DFT results

Compound & Symmetry & Theory & Remark & Excess enthalpy over a mechanical mixture of Fm-3m Ba2HfNbO6 and Fm-3m Pb2HfNbO6 [meV per atom] \\
\hline
BaPbHfNbO6 & F-43m, No. 216 & HSE03 & doubtful: it includes the strain energy of another functional's geometry & 1.201 \\